crystal	space group	system	theory	remark	result
amorphous SiO₂ bearing 4.1 silicon-bound CH₃ groups per square nanometer	-	O atom (bonded to O and Si of the surface) of adsorbed atomic O, adsorbed at a surface density of 0.69 × 10¹⁴ per cm²	r²SCAN ΔSCF on r²SCAN+rVV10 geometries	its lab check passed, but had no case like this; one small patch, and a learned potential made the glass; at best metastable, as a reacted form is lower; a bond of the surface opens	O 1s BE shift from the substrate line (initial-state part only) 1.18 eV
Mo solutes at the symmetric Σ11 (113)[1-10] tilt boundary in fcc Cu	-	substitutional solute on the Cu site, 3.14 atoms nm⁻²	r²SCAN	the functionals differ on the solute's moment	Mo solute magnetic moment 1.28 μB
β-Si₃N₄	-	C_Si-Ti_Si associate, charge +1, C1 symmetry, local vibrational mode: the highest of 2, mainly a stretch of N-C	RPBE at r²SCAN's lattice	-	ω_harm 1308 cm^-1
gas-phase reaction Ta(NtBu)(NEtMe)3 → Ta(NtBu)H(NEtMe)2 + MeN=CHMe	-	-	transition-state theory on r²SCAN-D4//PBE0-D3(BJ)	not checked against measurements	log10 of the high-pressure-limit rate constant in s⁻¹ at 200 °C -6.5; log10 of the high-pressure-limit rate constant in s⁻¹ at 300 °C -3.0; log10 of the high-pressure-limit rate constant in s⁻¹ at 400 °C -0.6
Ba₂NiSi₃	P-62m	r2SCAN-relaxed structure	HSE06 + Boltzmann transport with a constant relaxation time	the same calculation in r2SCAN missed its lab check on Hall coefficients for a constant mean free path; the mean Hall coefficient's sign depends on the scattering that is assumed; so anisotropic that a polycrystal's value can lie far from the mean	ordinary RH (B ∥ a, B → 0, 295 K) 4.27 ×10⁻¹⁰ m³/C; ordinary weak-field Hall coefficient at 295 K with the field along the c axis (negative for electron-like carriers) 22.5 ×10⁻¹⁰ m³/C; direction-averaged initial slope dρ_H/dB of the ordinary Hall resistivity at 295 K (negative if electron-like) 10.4 ×10⁻¹⁰ m³/C
an adlayer of atomic C on Al/Ru-terminated RuAl(110)	-	1.01 nm² cell	RPBE//rev-vdW-DF2	not checked against measurements	average formation energy per adsorbate with respect to CH₄ and H₂ gases, 1.0 adsorbates/nm² 1.55 eV; average formation energy per adsorbate with respect to CH₄ and H₂ gases, 3.9 adsorbates/nm² 1.49 eV; average formation energy per adsorbate with respect to CH₄ and H₂ gases, 4.9 adsorbates/nm² 1.76 eV; average formation energy per adsorbate with respect to CH₄ and H₂ gases, 5.9 adsorbates/nm² 1.98 eV; average formation energy per adsorbate with respect to CH₄ and H₂ gases, 7.9 adsorbates/nm² 2.23 eV; average formation energy per adsorbate with respect to CH₄ and H₂ gases, 8.9 adsorbates/nm² 2.41 eV
4H-SiC	-	Fᵢ-Oᵢ associate, 4H polytype, charge +1, on the C site with 4 Si at 1.88 to 1.90 Å, atom: O with 1 C at 1.40 Å and 2 Si at 1.74 to 1.86 Å, part of the defect	HSE06 ΔSCF on r²SCAN geometries	such values missed their lab check	O 1s core-level binding energy shift relative to substitutional O on the C site in charge state +2 0.03 eV
sapphire (Al₂O₃)	-	C_Al-V_O associate, charge 0, spin 1/2, about C1 symmetry, nucleus: O with 4 Al at 1.80 to 2.03 Å, 2.41 Å from the atom with the most spin	HSE	this charge is never the stable one	¹⁷O A-tensor eigenvalue of smallest magnitude -9.68 MHz; ¹⁷O A-tensor eigenvalue of intermediate magnitude -10.0 MHz; ¹⁷O A-tensor eigenvalue of largest magnitude -29.2 MHz; core correction A1c to the ¹⁷O Fermi-contact hyperfine coupling 4.85 MHz
reaction in which OH⁻, accompanied by N(CH₃)₄⁺, splits the Si–N bond of the silicon nitride model fragment Si(NH₂)₂F-NHSiH₃ in an aqueous medium	-	3 additional explicit water molecules, 1 M preassociated etchant, associative pathway	ωB97M-V/SMD//B3LYP-D4	this method missed its lab check	Gibbs free energy of the reactant complex relative to the separated reactants at 25 °C 23.8 kJ mol⁻¹; Gibbs free energy of the first transition state (Si-O bond formation and H transfer) relative to the separated reactants at 25 °C 42.1 kJ mol⁻¹; G(first intermediate, adduct) − G(separated reactants) at 25 °C -10.6 kJ mol⁻¹; Gibbs free energy of the second transition state (H transfer) relative to the separated reactants at 25 °C 29.7 kJ mol⁻¹; Gibbs free energy of the second intermediate (adduct) relative to the separated reactants at 25 °C 26.8 kJ mol⁻¹; ΔG of the product complex vs. separated reactants (25 °C) -32.9 kJ mol⁻¹
monoclinic HfO₂	-	Agᵢ center, charge state +1	r²SCAN	such values missed their lab check	initial-state chemical shift of the oxygen 1s binding energy for one atom 3.2 Å from the centre of the defect, referenced to the perfect lattice 0.19 eV; initial-state chemical shift of the oxygen 1s binding energy for one atom 3.3 Å from the centre of the defect, referenced to the perfect lattice 0.27 eV; initial-state chemical shift of the oxygen 1s binding energy for one atom 4.4 Å from the centre of the defect, referenced to the perfect lattice 0.38 eV
BH* + * → B* + H* on Rh(111), with * a surface site	-	-	optB88-vdW//rev-vdW-DF2	the same calculation in rev-vdW-DF2 missed its lab check	barrier height from the adsorbed reactant to the transition state 0.57 eV
loss of one H atom from adsorbed CH₂NH to the surface, forming CH₂N* and H*, on Si-terminated NiSi₂(111)	-	-	r²SCAN+rVV10//rev-vdW-DF2	not checked against measurements	ΔE of reaction with adsorbates at infinite separation 0.22 eV
La–Ti co-doped polar o-phase ZrO₂ (Pca2_1) with La on 6.25% and Ti on 3.12% of cation sites, compensated by vacancies on 1.56% of O sites	-	stress-free, single Zr₂₉La₂TiO₆₃ special quasirandom structure, collective polarization reversal through the nonpolar tetragonal intermediate	r²SCAN	not checked against measurements	transition-state energy for polarization switching, relative to the initial polar state 20.7 meV per formula unit; E_reversed − E_initial (dopants fixed in place) 3.3 meV per formula unit; spontaneous polarization Ps (half the switched charge along c) 44.4 μC cm⁻²
the aqueous cleavage of the In-O bond of In(OH)2(H2O)-OSn(OH)3 (a cluster model of an oxide of In, Ga, Zn or Sn, such as IGZO or ITO) by HF2⁻	-	3 further explicit waters, etchant at 1 mol/L, a path on which the metal first binds the new group	ωB97M-V/SMD//B3LYP-D4	this method missed its lab check; the change with temperature is unreliable; rough, as its top isn't a saddle; the metal has fewer neighbors than in many solids, so may react far more easily than its film; the metal may hold too few waters; ωB97M-V's barriers on metals are below measured ones; forms with a further bridge, which can be much lower, were left out	overall free-energy barrier ΔG‡ (80 °C, largest climb from the reactants or any earlier minimum) 33.4 kJ mol⁻¹; log10 of the Eyring rate constant per bond (s⁻¹) at 80 °C and 1 M etchant 7.9
polar orthorhombic (Pca21) Hf0.5Zr0.5O2 with Ca on 6.25% of the cation sites and W on 6.25% of the cation sites	-	stress-free, one quasi-random Hf14Zr14Ca2W2O64 cell	r²SCAN+rVV10	not checked against measurements	direction-averaged optical permittivity 4.96
Pd2Si	P-62m	Pd on Si's site paired with one Si vacancy	r²SCAN	not checked against measurements; a lower path may exist; may not be converged with the cell's size; the crystal distorts easily, so it may depend on the cell	in-plane migration volume ΔVm (basal plane) 9.2 Å^3; magnitude of the imaginary frequency at the saddle point for basal-plane migration 2.0 THz
InGaZnO₄ in the amorphous phase	-	O atom (bonded to 1 In and 2 Ga; 2.88 Å from the defect) at interstitial H (charge -1; as H on metal; nearest metals Ga at 1.9 Å, In at 1.9 Å, Ga at 3.2 Å, Ga at 3.2 Å and Ga at 3.4 Å)	LAK on r²SCAN geometries	such values missed their lab check; a learned potential made the glass; usually not the lowest form at this charge; includes a lasting rearrangement of the glass	C_Q (e²qQ/h) of ¹⁷O 5.44 MHz
thiophene adsorbed on TiN(111), with a full layer of O in the places of the next N	-	non-dissociative adsorption, θ = 1.08 nm⁻²	vdW-DF2	not checked against measurements; an idealized termination	energy of adsorption, negative when adsorption is favorable -0.43 eV
reaction MnI(CO)(g) + e⁻ → MnI(g) + CO⁺(g) + 2e⁻	-	-	r²SCAN-D4//ωB97X-D3(BJ)	not checked against measurements	Eth (thermochemical, 0 K) 14.81 eV
gaseous WOCl3⁻	-	triplet, anion of: trichlorooxotungsten	r²SCAN-D4//ωB97X-D3(BJ)	the singlet is spin-contaminated, so the true gap is probably about twice this	S–T gap E_singlet − E_triplet (without ZPVE) 0.19 eV
gaseous Hf(OtBu)4	-	name: tetrakis(tert-butoxo)hafnium	binary-encounter-Bethe (BEB) theory on Hartree-Fock orbitals with an ωB97M-V threshold	not checked against measurements; Hartree-Fock's electronic state may differ from DFT's	total electron-impact ionization cross section at 10 eV 0.253 Å²; total electron-impact ionization cross section at 12 eV 1.05 Å²; total electron-impact ionization cross section at 15 eV 4.33 Å²; total electron-impact ionization cross section at 20 eV 15.1 Å²; total electron-impact ionization cross section at 30 eV 32.0 Å²; total electron-impact ionization cross section at 50 eV 47.0 Å²
antipolar Hf₀.₅Zr₀.₅O₂ (orthorhombic, Pbca, No. 61) with cation-site occupancies of 3.12% La and 3.12% Ga and a compensating O-site vacancy fraction of 1.56%	-	stress-free, Hf₁₅Zr₁₅LaGaO₆₃ SQS supercell, one configuration	r²SCAN	not checked against measurements	smallest pseudocubic lattice constant 5.029 Å; intermediate pseudocubic lattice constant 5.093 Å; largest of the three pseudocubic cell lengths 5.249 Å
zinc-blende BP	F-43m	Ti on B's site, in the growth that favours it most, with chemical potentials relative to the elements of -2.24 eV for Ti and -0.56 eV for B	r²SCAN with HSE06 band edges	not converged with the cell's size; the defect may not keep this charge in a larger cell; not checked against measurements	ΔEf(q = +2) with the Fermi energy at the VBM 5.09 eV
aqueous cleavage of the In-O bond of In(OH)2(H2O)-OSn(OH)3 (a cluster model of an oxide of In, Ga, Zn or Sn, such as IGZO or ITO) by H3PO4	-	extra explicit waters: 3, etchant: 1 M, path: new group binds to the metal first	r²SCAN-D4/SMD//B3LYP-D4	this method missed its lab check; the metal has fewer neighbors than in many solids, so may react far more easily than its film; the metal may hold too few waters; ωB97M-V's barriers on metals are below measured ones; forms with a further bridge, which can be much lower, were left out	overall free-energy barrier ΔG‡ (25 °C, largest climb from the reactants or any earlier minimum) 38.9 kJ mol⁻¹; log10 of the Eyring rate constant per bond (s⁻¹) at 25 °C and 1 M etchant 6.0
P + Ru system (two neutral atoms in free space)	-	best candidate found for the electronic ground state	scalar-relativistic r²SCAN	-	E(HOMO) at a distance of 0.5 Å -5.24 eV; E(HOMO) at a distance of 0.6 Å -5.03 eV; E(HOMO) at a distance of 0.7 Å -4.75 eV; E(HOMO) at a distance of 0.8 Å -5.18 eV; E(HOMO) at a distance of 0.9 Å -4.65 eV; E(HOMO) at a distance of 1 Å -3.50 eV
gas-phase abstraction Cu(iPr-amd) + CH3 → Cu(CH3CH(CH3)NC(CH3)NC(CH3)CH3) + CH4	-	iPr-amd: N,N'-diisopropylacetamidinate	ωB97X-D3(BJ)	-	Hirshfeld charge of Cu in the first product 0.34 e; newly formed C–H bond distance in product 2 1.10 Å; Mayer bond order of the new C-H bond in the second product 1.00; charge on the carbon centre in the second product by Hirshfeld partitioning -0.17 e
polar Pca2₁ phase of HfO₂ with 6.25 cat.% Si	-	(111)-oriented film at 0% epitaxial strain, biaxial, one Hf₃₀Si₂O₆₄ special quasirandom structure, uniform switching in which polar layers become spacers and vice versa	GGA-PBEsol	not checked against measurements	E_reversed − E_initial (dopants fixed in place) 0.0 meV per formula unit; spontaneous polarization Ps (half the switched charge along c) 41.8 μC cm⁻²
hydroxylated monoclinic ZrO2(-111), with 4.5 bridging OH per nm²	-	reaction HfCp2Me2 → Hf(C5H5)2Me* + Me* (HfCp2Me2 = bis(cyclopentadienyl)dimethylhafnium), 1.33 nm² cell	ωB97M-V//r²SCAN+rVV10	r2SCAN+rVV10 missed its lab check on barriers; a lower path may exist; includes a rearrangement of the surface	activation energy Ea referenced to the adsorbed state 0.55 eV
antiferrodistortive SrTiO₃	-	V_Ti center, -3 charge state, S = 1/2, symmetry close to C1	PBEsol on HSE06 geometries	this charge is never the stable one; some of the distortion may be the host's own	N↑ − N↓ summed over all O atoms 1.04 electrons; N↑ − N↓ summed over all Sr atoms 0.00 electrons; N↑ − N↓ summed over all Ti atoms -0.04 electrons
bond scission of adsorbed CH₃CHCH₂ that gives CH₃CCH₂* and H* on molybdenum (110)	-	-	rev-vdW-DF2	not checked against measurements	ΔE of reaction with adsorbates at infinite separation -0.52 eV
the Y adatom on Al/Y-terminated D019 Al3Y(10-10)	-	ideal cut, lowest-energy termination	RPBE	the same calculation in r2SCAN missed its lab check on pure metals' adatoms	barrier height for migration along the [001] direction 1.82 eV; sum of formation and migration energies for diffusion along [001], stoichiometric composition at 300 °C 3.28 eV
CHCHCHCCCO adsorbed on Ru(10-11)	-	-	rev-vdW-DF2	-	d_min(C–Ru), adsorbate C to surface Ru 2.06 Å; d_min(O–Ru), adsorbate O to surface Ru 2.29 Å; intra-adsorbate C–H bond length 1.14 Å; longest carbon-carbon bond length in the adsorbate 1.46 Å; intra-adsorbate C–O bond length 1.26 Å